Within HSE06, hexagonal K$_6$WP$_4$ (space group P6$_3$mc) is found to have a theoretical E$_{gap}$ of 1.63 eV.
Within r²SCAN, orthorhombic Pd$_6$AuAl$_2$ (space group Fmmm) is found to have a real dielectric function ε$_1$(633 nm) of -7.7 and an imaginary part of the relative permittivity at 633 nm of 15.
Within HSE06, Sr2LaNpO6 (space group P21/c) is found to have a theoretical E$_{gap}$ of 3.22 eV.
Pd6AuIn (space group C2/m) was studied in r²SCAN, where its worst-axis resistivity scaling figure of merit ρ$_0$ × λ equals 13.6 ×10⁻¹⁶ Ω m².
GeIrTe (space group P21) was studied in r²SCAN, where its V/N equals 20.3 Å³ per atom.
Within r2SCAN+U shifted to the HSE06 gap, Co3(AsO4)2 (space group P21/c) is found to have a RI (long-wavelength limit) of 1.87, an electronic contribution to the dielectric constant of 3.50, a n(589 nm) of 1.91, a long-wavelength refractive-index anisotropy of 0.030, a double refraction for 589 nm light of 0.032 and an Abbe number of 34.
Mg30MnSnO32 (space group P4/mmm) was studied in r2SCAN+U, where its electron density-of-states effective mass equals 0.60 m_0, its electron effective density of states (Nc) at 300 K equals 1.2e+19 cm⁻³, its splitting between the lowest CB and the next like-spin CB equals 0.60 eV, its effective mass (holes) equals 2.2 m_0, its hole density-of-states effective mass equals 5.2 m_0 and its N$_V$ (300 K) equals 3e+20 cm⁻³.
cubic HfCoNiZn (space group F$\bar{4}$3m) was studied in r²SCAN, where its modulus of elasticity in shear equals 71.9 GPa, its tensile modulus equals 188 GPa, its ν equals 0.31, its volumetric mass density equals 11 g/cm^3, its inverse volume compressibility equals 161 GPa and its universal elastic anisotropy index equals 0.57.
Within r²SCAN, orthorhombic Au$_2$PdAl (space group Cmcm) is found to have a Pd–Al nearest-neighbor distance of 2.52 Å and an Au–Al nearest-neighbor distance of 2.64 Å.
rhombohedral CaGe(BO$_3$)$_2$ (space group R$\bar{3}$) was studied in r²SCAN, where its stiffness matrix element C$_{15}$ equals -22.2 GPa.
Within r²SCAN, NH4LuP2O7 (space group P21/c, #14) is found to have a per-atom electron population of the occupied Lu(4f) states of 14, a lutetium 4f band centre (filled states only, valence band top at zero) of -1.23 eV, a per-atom electron population of the occupied P(3p) states of 1.1, a phosphorus 3p band centre (filled states only, valence band top at zero) of -4.95 eV, a per-atom electron population of the occupied O(2p) states of 5.0 and an oxygen 2p band centre (filled states only, valence band top at zero) of -2.56 eV.
Within r²SCAN, rhombohedral ordered MgTa$_{0.25}$Nb$_{0.75}$N$_2$ (space group R$\bar{3}$m) is found to have a R(450 nm) of 31 %, a R(550 nm) of 19 %, a R(633 nm) of 14 % and a R(650 nm) of 27 %.
hexagonal Pt$_3$IrO$_8$ (space group P6$_3$mc) was studied in r²SCAN, where its mean Bader effective charge Q$_B$ of Pt equals 1.62 e, its mean Bader effective charge Q$_B$ of Ir equals 1.78 e and its mean Bader effective charge Q$_B$ of O equals -0.83 e.
orthorhombic Ca$_2$Cu$_5$Ga$_4$ (space group Fmmm) was studied in r²SCAN, where its Ca 3d contribution to N(E$_F$) in states per eV per Ca atom equals 0.41, its Cu 3d contribution to N(E$_F$) in states per eV per Cu atom equals 0.091, its Ga 4s contribution to N(E$_F$) in states per eV per Ga atom equals 0.064 and its Ga 4p contribution to N(E$_F$) in states per eV per Ga atom equals 0.45.
Within r²SCAN, tetragonal ordered SrCu$_2$Sb$_{0.5}$As$_{1.5}$ (space group P$\bar{4}$m2) is found to have a bare plasma frequency ω$_{pl}$ of 4.51 eV, a v$_F$,rms of 7.26 ×10⁵ m/s, a ρ$_0$ × λ of 19.0 ×10⁻¹⁶ Ω m², a lowest plasma frequency ω$_p$ of 1.88 eV, a maximum plasma frequency of 5.37 eV and a product of bulk resistivity and mean free path (ρ$_{0λ}$) along the optimal axis of 13.8 ×10⁻¹⁶ Ω m².
Within r2SCAN+rVV10, orthorhombic LaY$_2$Se$_3$ (space group Immm) is found to have a La 5d contribution to N(E$_F$) in states per eV per La atom of 0.87, a La 4f contribution to N(E$_F$) in states per eV per La atom of 0.22, an Y 4d contribution to N(E$_F$) in states per eV per Y atom of 0.79 and a Se 4p contribution to N(E$_F$) in states per eV per Se atom of 0.073.